DFT results

* KP (potassium monophosphide) (P2$_1$2$_1$2$_1$, #19), (100)-oriented surface, 12.0 Å thin film: PBEsol+D3(BJ) EA 2.41 eV